{"compound": "LiAcPu2N4", "space_group": "Cmcm", "method": "HSE06", "calculated band gap [eV]": 0.50}
{"compound": "C14H15N5S2", "space_group": "P-1", "method": "HSE06", "calculated band gap [eV]": 2.96}
{"compound": "Ag5Au", "space_group": "P-62m", "method": "r²SCAN", "calculated band gap [eV]": 0.00}
{"compound": "Y5In3", "space_group": "Cmmm", "method": "r²SCAN", "calculated band gap [eV]": 0.00}
{"compound": "Y2MnC4", "space_group": "P-1", "method": "r²SCAN", "calculated band gap [eV]": 0.00}
{"compound": "RaMnF4", "space_group": "Cmc2_1", "method": "HSE06", "calculated band gap [eV]": 4.97}
{"compound": "Y(ClO4)3", "space_group": "P63/m", "method": "r²SCAN", "calculated band gap [eV]": 6.02}
{"compound": "CuSnBi", "space_group": "F-43m", "method": "HSE06", "calculated band gap [eV]": 0.00}
{"compound": "Bi2Ge3S6", "space_group": "R3m", "method": "HSE06", "calculated band gap [eV]": 0.00}
{"compound": "InSAt", "space_group": "P2_1/c", "method": "r²SCAN+rVV10", "calculated band gap [eV]": 1.64}
{"compound": "TlCd2SbO6", "space_group": "R3", "method": "r²SCAN", "calculated band gap [eV]": 0.59}
{"compound": "Ag3ZrCl8", "space_group": "C222", "method": "r²SCAN+rVV10", "calculated band gap [eV]": 0.00}
{"compound": "SbBrF8", "space_group": "Pcca", "method": "r²SCAN+rVV10", "calculated band gap [eV]": 3.32}
{"compound": "BeGeAsP", "space_group": "I2_12_12_1", "method": "HSE06", "calculated band gap [eV]": 1.39}
{"compound": "Zr2V6Sb9", "space_group": "P4/nmm", "method": "r²SCAN", "calculated band gap [eV]": 0.00}
{"compound": "Ba2DyTaO6", "space_group": "Fm-3m", "method": "HSE06", "remark": "4f levels left out", "calculated band gap [eV]": 4.97}
{"compound": "Fe2Ni5Rh4", "space_group": "C2/m", "method": "HSE06", "calculated band gap [eV]": 0.00}
{"compound": "Cs3PdBr5", "space_group": "P4/mbm", "method": "HSE06", "calculated band gap [eV]": 2.89}
{"compound": "cesium dinitramide", "space_group": "Pca2_1", "method": "HSE06", "calculated band gap [eV]": 4.60}
{"compound": "InGa2PaCl8", "space_group": "P2/m", "method": "HSE06", "calculated band gap [eV]": 2.16}
{"compound": "ruthenium diselenide", "space_group": "P2_1/m", "method": "HSE06", "calculated band gap [eV]": 0.43, "experiment": "RuSe2 (Pa-3): band gap 0.9 eV"}
{"compound": "C6H9N5Pd", "space_group": "P-1", "method": "HSE06", "calculated band gap [eV]": 4.65}
{"compound": "Na3GdBr3Cl3", "space_group": "R3", "method": "HSE06", "calculated band gap [eV]": 5.53}
{"compound": "La6AsP5", "space_group": "C2/m", "method": "HSE06", "calculated band gap [eV]": 0.09}
{"compound": "CeAmS3", "space_group": "Pnma", "method": "r²SCAN", "calculated band gap [eV]": 0.00}
{"compound": "C12H20Cl2CuN4O12", "space_group": "P-1", "method": "HSE06", "calculated band gap [eV]": 3.60}
{"compound": "D022 WNi3", "method": "r²SCAN", "calculated band gap [eV]": 0.00}
{"compound": "CrAm6Si2S14", "space_group": "P3", "method": "HSE06", "calculated band gap [eV]": 0.12}
{"compound": "Ag2PbNpBr8", "space_group": "P-1", "method": "HSE06", "calculated band gap [eV]": 1.79}
{"compound": "K3NaU2Te6", "space_group": "C2/m", "method": "r²SCAN+rVV10", "calculated band gap [eV]": 0.00}
{"compound": "Cu2SiP2", "space_group": "I-42d", "method": "HSE06", "calculated band gap [eV]": 0.00}
{"compound": "Li2VF5", "space_group": "C2/c", "method": "r²SCAN+U", "calculated band gap [eV]": 1.96}